According to PBE, Na4SnO3 in P-1 has a net magnetization of 0.00 Bohr magnetons per atom.
According to r2SCAN, Mg2ZnN2 in P-4m2 has a heat of formation of -0.42 eV atom⁻¹.
According to r2SCAN, TaWB2 in P63/mmc has a shear elastic modulus of 66 GPa and an elastic modulus of 183 GPa.
At the PBE+U level, FeV2O4 in Fddd shows a mass density of 4.70 g/cm^3. When FeV2O4 (spinel, Fd-3m) is measured, the density is 4.86 g/cm³ (X-ray density).